compound  system  theory  remark  transition level above valence band of GaN (+2/0) [eV]
F on N's site near the interface of Si3N4 on the polar faces of GaN  1.2 Å into the GaN from interface 1, the Ga face, (0001), of GaN against Si3N4  HISS  one site in one model; the same calculation in HSE06 missed its lab check  3.09